TaWGe<sub>2</sub>Si<sub>2</sub> (Cm, #8) by MACE-MPA-0 (machine-learned potential) => bulk modulus 190 GPa
WCr2P3 (P-6m2), neutral P vacancy (next to 6 Cr), 24-atom cell, from the pure elements by PBEsol => ΔE<sub>f</sub> 3.16 eV
HfSeTe, V<sub>Te</sub>[0] in a sheet, +2% in-plane biaxial strain, 36-atom supercell, referenced to the pure elements by PBEsol => ΔE<sub>f</sub> 2.22 eV
hafnium zirconium selenide Hf<sub>2</sub>ZrSe<sub>6</sub> (P-31m, #162), 2D slab, 4-layer stack by r2SCAN+D3(BJ)-ATM => electron affinity (EA) 5.10 eV